DFT results

1. LuNaSSe (I4₁md), +1.5% [110] uniaxial strain: PBE (remark: without LO-TO splitting) highest-frequency Γ mode without LO–TO splitting 254 cm^-1
2. Pt₄GeSi (P6̄m2): SevenNet-0 (machine-learned potential) (remark: doubtful: it relaxed to a cell whose proportions differ from the given one's by over 8%; without LO-TO splitting) highest-frequency Γ mode without LO–TO splitting 229 cm^-1
3. ZrHf₂SSe₅ (P3m1), +0.5% [0001] uniaxial strain: rVV10 (remark: without LO-TO splitting) highest-frequency Γ mode without LO–TO splitting 287 cm^-1
4. Sb2Te3, sheet, +2% biaxial strain in its plane: PBE+D4 (remark: without LO-TO splitting) highest-frequency Γ mode without LO–TO splitting 171 cm^-1
5. ZrPtS2Se2 (P2/m): GFN1-xTB (tight binding) (remark: doubtful: it relaxed to a cell whose proportions differ from the given one's by over 8%; without LO-TO splitting) highest-frequency Γ mode without LO–TO splitting 326 cm^-1
6. rock-salt HfC (Fm-3m): PBE (remark: without LO-TO splitting) highest-frequency Γ mode without LO–TO splitting 426 cm^-1
7. MoSi2-type Au₂Al: PBEsol (remark: without LO-TO splitting) highest-frequency Γ mode without LO–TO splitting 200 cm^-1
8. PbGe₃ (P3m1): LDA (remark: without LO-TO splitting) highest-frequency Γ mode without LO–TO splitting 259 cm^-1
9. GaAlAsSb (P3m1): LDA (remark: without LO-TO splitting) highest-frequency Γ mode without LO–TO splitting 329 cm^-1
10. In₄PAsSb₂ (Cm): PET-OMAD-S (machine-learned potential) (remark: without LO-TO splitting) highest-frequency Γ mode without LO–TO splitting 296 cm^-1
11. SnSi5 (P3m1): LDA (remark: without LO-TO splitting) highest-frequency Γ mode without LO–TO splitting 493 cm^-1
12. Ag₂CoAl (P4/mmm), at 6 GPa: r²SCAN (remark: without LO-TO splitting) highest-frequency Γ mode without LO–TO splitting 290 cm^-1
13. BiInSe₃, nanosheet, under an in-plane biaxial strain of +1.6%: PBE (remark: without LO-TO splitting) highest-frequency Γ mode without LO–TO splitting 181 cm^-1
14. Al₃PAs₂ (P3m1): PET-OMAD-S (machine-learned potential) (remark: without LO-TO splitting) highest-frequency Γ mode without LO–TO splitting 445 cm^-1
15. Sr₃Hg (Fm3̄m): PW91 (remark: without LO-TO splitting) highest-frequency Γ mode without LO–TO splitting 120 cm^-1
16. ZrSbH₃ (Cmcm): PET-OMat-S (machine-learned potential) (remark: without LO-TO splitting) highest-frequency Γ mode without LO–TO splitting 1233 cm^-1
17. MgZnCl₄ (C2/m): MACE-MPA-0+D3(BJ) (machine-learned potential) (remark: without LO-TO splitting) highest-frequency Γ mode without LO–TO splitting 307 cm^-1
18. TaNiSi₂ (Pmm2): PET-OMat-S (machine-learned potential) (remark: without LO-TO splitting) highest-frequency Γ mode without LO–TO splitting 451 cm^-1
19. AlZrCN (P4/mmm), +1.5% equibiaxial strain in (001): PBE (remark: without LO-TO splitting) highest-frequency Γ mode without LO–TO splitting 602 cm^-1
20. PtNiSi (F4̄3m), at 2.5 GPa: MACE-MPA-0 (machine-learned potential) (remark: without LO-TO splitting) highest-frequency Γ mode without LO–TO splitting 252 cm^-1
21. TaNiSi (F4̄3m): r²SCAN (remark: without LO-TO splitting) highest-frequency Γ mode without LO–TO splitting 305 cm^-1
22. HfWO₅ (Pm): PET-OMat-S (machine-learned potential) (remark: without LO-TO splitting) highest-frequency Γ mode without LO–TO splitting 856 cm^-1
23. Zn₂SeTe (R3m): AM05 (remark: without LO-TO splitting) highest-frequency Γ mode without LO–TO splitting 210 cm^-1
24. 1T-SnSe₂ (P3̄m1), shear strain of +4.5% between the [11̄00] and [112̄0] directions: PBE+D3(BJ) (remark: without LO-TO splitting) highest-frequency Γ mode without LO–TO splitting 241 cm^-1
25. TaWMoN3 (R3), -1.5% biaxial strain in the (0001) plane: PBE (remark: without LO-TO splitting) highest-frequency Γ mode without LO–TO splitting 562 cm^-1
26. B2 RuAl (Pm-3m): r²SCAN (remark: without LO-TO splitting) highest-frequency Γ mode without LO–TO splitting 325 cm^-1
27. B2 NiAl, ε = +3.6% along [001], all other strain components zero: PBE (remark: without LO-TO splitting) highest-frequency Γ mode without LO–TO splitting 281 cm^-1
28. PbCdSe₂ (R3m): SevenNet-l3i5 (machine-learned potential) (remark: without LO-TO splitting) highest-frequency Γ mode without LO–TO splitting 160 cm^-1
29. Ti₂Ag (I4/mmm): PET-MAD-S 1.6 (machine-learned potential) (remark: without LO-TO splitting) highest-frequency Γ mode without LO–TO splitting 274 cm^-1
30. InGaAs₂ (P3m1): PET-MAD-S 1.6 (machine-learned potential) (remark: without LO-TO splitting) highest-frequency Γ mode without LO–TO splitting 242 cm^-1
31. InB₃P₄ (P4̄3m): PBE (remark: without LO-TO splitting) highest-frequency Γ mode without LO–TO splitting 633 cm^-1
32. GeSi7 (Cmm2): GFN1-xTB (tight binding) (remark: without LO-TO splitting) highest-frequency Γ mode without LO–TO splitting 461 cm^-1